Calculated properties

DFT-r2SCAN gives La2PtCu (space group Amm2) a nearest neighbours (Pt–Cu) of 2.83 Å, a nearest neighbours (La–Cu) of 3.07 Å and a nearest neighbours (La–Pt) of 3.08 Å.
DFT-r2SCAN predicts that CaRh4Zn8 (space group I4/mmm) has a nearest neighbours (Rh–Zn) of 2.54 Å and a nearest neighbours (Ca–Zn) of 2.81 Å.
DFT-r2SCAN gives ZrZnGa (space group P63/mmc) a nearest neighbours (Zn–Ga) of 2.46 Å and a nearest neighbours (Zr–Zn) of 2.95 Å.
r2SCAN+rVV10 gives Na4PoSe (space group P4/mmm) a nearest neighbours (Na–Se) of 3.00 Å and a nearest neighbours (Na–Po) of 3.14 Å.
r2SCAN+rVV10 gives Sc5MgSb6 (space group C2/m) a nearest neighbours (Sc–Sb) of 2.92 Å and a nearest neighbours (Mg–Sb) of 2.96 Å.
DFT-r2SCAN gives K2Zn2TeO6 (space group C2/m) a nearest neighbours (Te–O) of 1.95 Å, a nearest neighbours (Zn–O) of 2.11 Å and a nearest neighbours (K–O) of 2.68 Å.
DFT-r2SCAN predicts that TaIr2Zn (space group I4/mmm) has a nearest neighbours (Ir–Zn) of 2.71 Å and a nearest neighbours (Ta–Ir) of 2.71 Å.
DFT-r2SCAN predicts that Ti2FePt9 (space group P4/mmm) has a nearest neighbours (Ti–Pt) of 2.72 Å, a nearest neighbours (Fe–Pt) of 2.76 Å and a nearest neighbours (Pt–Pt) of 2.76 Å.
DFT-r2SCAN predicts that ZnGa2Bi2 (space group P4/mbm) has a nearest neighbours (Ga–Ga) of 2.55 Å, a nearest neighbours (Zn–Ga) of 2.55 Å and a nearest neighbours (Ga–Bi) of 2.97 Å.
r2SCAN+rVV10 predicts that Li2PbCdBr6 (space group R3) has a nearest neighbours (Li–Br) of 2.64 Å, a nearest neighbours (Cd–Br) of 2.74 Å and a nearest neighbours (Pb–Br) of 2.97 Å.
DFT-r2SCAN predicts that Ac4Re6O19 (space group I23) has a nearest neighbours (Re–O) of 1.99 Å and a nearest neighbours (Ac–O) of 2.58 Å.
DFT-r2SCAN gives Y2Cu7Ga3 (space group P2/m) a nearest neighbours (Cu–Ga) of 2.47 Å, a nearest neighbours (Cu–Cu) of 2.50 Å and a nearest neighbours (Y–Cu) of 2.89 Å.
r2SCAN+rVV10 gives C7H4N3OTl (space group P-1) a nearest neighbours (C–H) of 1.08 Å, a nearest neighbours (C–N) of 1.16 Å, a nearest neighbours (O–N) of 1.31 Å, a nearest neighbours (C–C) of 1.38 Å and a nearest neighbours (Tl–O) of 2.63 Å.
r2SCAN+rVV10 predicts that CuGa2(SeO3)4 (space group P21/c) has a nearest neighbours (Se–O) of 1.68 Å, a nearest neighbours (Ga–O) of 1.90 Å and a nearest neighbours (Cu–O) of 1.91 Å.
r2SCAN+rVV10 gives FrLiMgTe2 (space group I-4m2) a nearest neighbours (Li–Te) of 2.81 Å, a nearest neighbours (Mg–Te) of 2.81 Å and a nearest neighbours (Fr–Te) of 4.04 Å.
r2SCAN+rVV10 gives NdDyH2I4 (space group P-6m2) a nearest neighbours (Dy–H) of 2.33 Å, a nearest neighbours (Nd–H) of 2.33 Å, a nearest neighbours (Dy–I) of 3.13 Å and a nearest neighbours (Nd–I) of 3.20 Å.